Simulation summary

SrLaGa3O7 (Cmm2) | DFT-r2SCAN | Froehlich coupling parameter of the electron polaron 2.19 | polaron binding energy for electrons 120 meV | conduction-band polaron mass 0.61 m₀ | hole Fröhlich coupling constant 5.00 | h⁺ polaron binding energy 285 meV | average longitudinal optical (LO) phonon energy 53 meV
ZnMnCr4Se8 (F-43m) | DFT-r2SCAN | maximum phonon frequency 294 1/cm | phonon band center 178 1/cm | θ_D (from mean phonon frequency) 341 K | largest phonon band gap 16 1/cm | vibrational energy at 0 K 33.0 meV/atom | specific heat at constant volume at 298 K 0.340 J/g·K
Nb3Sb (Pm-3n) | DFT-r2SCAN | energy below which phonons contribute half of the electrical resistivity at 77 K 20 meV
CuSCN (P63mc) | DFT-r2SCAN | maximum Pockels coefficient r_max 2.95 pm/V | maximum n³r 46.1 pm/V | highest n³r normalized by the relative permittivity in the field direction 7.22 pm/V
Bi2Ge3O9 (P63/m) | DFT-r2SCAN | combined compliance S11 + S12 (0 K) 9.93 1/TPa | 0 K compliance matrix element S13 -3.83 1/TPa | 0 K compliance matrix element S33 16.3 1/TPa
KNaReH9 (Pnma) | DFT-HSE06 | ion-clamped dielectric constant 2.86 | RI 1.69 | optical birefringence 0.009 | normal-incidence reflectance below the band gap 0.066 | clamped-ion polarisability 11.3 Å³ per formula unit
cubic perovskite SrHfO3 | DFT-r2SCAN | scattering efficiency of the strongest Raman-active phonon 0 ×10⁻⁹ per cm per sr | summed Raman efficiency ΣS_i (all peaks) 0 ×10⁻⁹ per cm per sr | mean optical dielectric constant 4.07
YFe6Ga6 (Immm) | DFT-r2SCAN | maximum phonon frequency 303 1/cm | phonon band center 185 1/cm | θ_D (from mean phonon frequency) 356 K | largest phonon band gap 0 1/cm | vibrational energy at 0 K 34.5 meV/atom | specific heat at constant volume at 298 K 0.358 J/g·K